We ran r2SCAN on W substituting for Co in D019 MoCo3 [P63/mmc] (1 in 18) and found that its density of states within about 0.4 eV of the Fermi energy is 0.775 states/eV per atom, its DOS spin polarization near EF is -5.93 %, its net spin magnetization integrated over the cell is 11.29 Bohr magnetons and its largest on-site spin moment is 1.129 Bohr magnetons.

We ran r2SCAN+SOC on a BaPdZn2(001) slab [Cmcm] (11.3 Å thick) and found that its density of states within about 0.2 eV of the Fermi energy is 0.464 states/eV per atom.